WNbSe2Te2 (P3m1); rev-vdW-DF2; density 8.071 g/cm³; mean distance to the nearest neighbour 2.644 Å; lattice constant a 3.485 Å; lattice constant c 26.98 Å; mean distance from the Nb site to its 6 nearest neighbours 2.696 Å
InGa3As3Sb (Amm2); PBEsol; energy of formation -0.2 eV per atom